C<sub>5</sub>Sc<sub>4</sub>Ta<sub>2</sub> (P2/m, no. 10), isolated O solute atom | r2SCAN meta-GGA | enthalpy of solution of O substituting for C -7.48 eV | ΔH<sub>sol</sub>(O on C site) at saturation -0.63 eV | volume change per O atom substituting for C -3.5 Å3
C<sub>13</sub>Hf<sub>11</sub>Sc<sub>3</sub> (R-3m, no. 166), isolated O solute atom | r2SCAN meta-GGA | enthalpy of solution of O substituting for C -8.14 eV | ΔH<sub>sol</sub>(O on C site) at saturation -1.29 eV | volume change per O atom substituting for C -7.3 Å3
CHf<sub>2</sub> (P-3m1, no. 164), isolated O solute atom | r2SCAN meta-GGA | enthalpy of solution of O substituting for C -5.68 eV | ΔH<sub>sol</sub>(O on C site) at saturation 0.37 eV | volume change per O atom substituting for C -4.1 Å3
BC<sub>3</sub>Sc<sub>3</sub> (P4/mmm, no. 123), isolated O solute atom | r2SCAN+rVV10 | enthalpy of solution of O substituting for C -6.65 eV | ΔH<sub>sol</sub>(O on C site) at saturation -0.03 eV | volume change per O atom substituting for C -4.9 Å3
CMoV (P31m, no. 157), isolated O solute atom | r2SCAN meta-GGA | enthalpy of solution of O substituting for C -2.25 eV | ΔH<sub>sol</sub>(O on C site) at saturation 1.59 eV | volume change per O atom substituting for C -0.7 Å3
BaGeC (R-3m), dilute O solute | r2SCAN meta-GGA | enthalpy of solution of O substituting for C -1.75 eV | ΔH<sub>sol</sub>(O on C site) at saturation 2.83 eV | volume change per O atom substituting for C -10.4 Å3
AsC<sub>2</sub>Na<sub>3</sub> (R-3m, no. 166), isolated O solute atom | r2SCAN meta-GGA | enthalpy of solution of O substituting for C 3.19 eV | ΔH<sub>sol</sub>(O on C site) at saturation 6.56 eV | volume change per O atom substituting for C -1.6 Å3
CCaY<sub>2</sub> (R-3m, no. 166), isolated O solute atom | r2SCAN meta-GGA | enthalpy of solution of O substituting for C -7.41 eV | ΔH<sub>sol</sub>(O on C site) at saturation -0.84 eV | volume change per O atom substituting for C -13.6 Å3